Computed values

Pd4Pt2CoAl2 (Cm)
functional: PET-OMat-S (machine-learned potential)
volume: 14.5 Å³/atom

LaRhAl11 (P-1, No. 2)
functional: WC
density of states within about 0.4 eV of the Fermi level: 0.414 states/eV per atom

Cu2HgSnSe2Te2 (Fmm2), neutral Cu vacancy, 32-atom cell
functional: BEEF-vdW
density of states within about 0.4 eV of the Fermi level: 0.345 states/eV per atom

ordered SrBiCuS2Te0.5Se0.5 (Amm2, No. 38)
functional: AM05
remark: doubtful: it includes the strain energy of another functional's geometry
formation energy: -0.79 eV/atom

PdNi2Si4 (R-3m, No. 166)
functional: GGA-PBEsol
remark: without LO-TO splitting
highest zone-center phonon frequency: 389 cm-1

ordered Rb0.5Na0.5MgP (P4mm, No. 99), neutral sodium vacancy, 24-atom cell
functional: r²SCAN
mean outward shift of the defect site's first shell of neighbours: -0.008 Å
largest shift of a host atom: 0.086 Å

MgLa3Zn4 (R-3m, No. 166), (10-10) surface, 4.4 Å film
functional: GGA-PBEsol
work function: 3.14 eV

CaMg5Se6 (C2/m, No. 12), (010) surface, 5.9 Å film
functional: LDA
work function: 4.60 eV

TaNb2VC2 (P3m1, No. 156)
functional: r²SCAN
volume: 13.3 Å³/atom

Sc2ZrAl5 (I4/mmm), (100) surface, 10.2 Å film
functional: mBEEF
work function: 3.91 eV

Nb2PdPtGe2 (Pmc21)
functional: r²SCAN
bulk modulus: 198 GPa

MgIn2GeO6 (R3, No. 146), neutral indium vacancy (site 2 of 2), 40-atom cell, from the pure elements
functional: GGA-PBEsol
formation energy: 8.61 eV

GdCuO2 (R-3m), (11-20) surface, 3.6 Å film
functional: r²SCAN
ionization energy: 4.61 eV

LaCo4Ga (P-6m2, No. 187), cadmium incorporated on the gallium sublattice, 1 in 6
functional: GGA-PBEsol
lattice constant a: 5.130 Å
lattice constant c: 3.840 Å
mean distance from the doped site to its 6 nearest neighbours: 2.546 Å
change in volume per atom: 1.385 %

LaZn3Si (I4mm, No. 107)
functional: GGA-PBEsol
formation energy: -0.48 eV/atom

HfCuSiAs (P4/nmm, No. 129)
functional: rMS-RPBEl
density of states within about 0.2 eV of the Fermi level: 0.174 states/eV per atom

Zn2HgO3 (C2/m, No. 12)
functional: BEEF-vdW
volume: 12.9 Å³/atom

Ni5GaBi (P4/mmm, No. 123), tin incorporated on the bismuth sublattice, 1 in 4
functional: r²SCAN
substitution energy: -0.62 eV

BeSeO (P2_13, No. 198)
functional: HSE06+BSE
refractive index at 589 nm with excitons: 3.115

WNi3 (I4/mmm), (100) surface, 8.9 Å film
functional: GGA-PBEsol
work function: 5.00 eV

paramontroseite vanadium dioxide, platinum incorporated on the vanadium sublattice, 1 in 8
functional: GGA-PBEsol
lattice constant a: 9.310 Å
lattice constant b: 2.852 Å
lattice constant c: 4.814 Å
mean distance from the doped site to its 6 nearest neighbours: 2.000 Å
change in volume per atom: 2.286 %

MgCdSSe (Pmn21), (100) surface, 6.2 Å film
functional: r2SCAN+rVV10
ionization energy: 6.21 eV

CaCuP2 (Cmcm, No. 63)
functional: LDA
calculated band gap: 0.00 eV

Au3In3S3TeSe2 (Cm, No. 8)
functional: r²SCAN
remark: doubtful: this method may have relaxed the cell to another structure than the given one
density of states within about 0.4 eV of the Fermi level: 0.220 states/eV per atom
shear modulus (Hill average): 8.51 GPa
Young's modulus (Hill average): 23.67 GPa
energy of mixing from AuInSTe and AuInSSe in the R3m structure: -1.512 meV/atom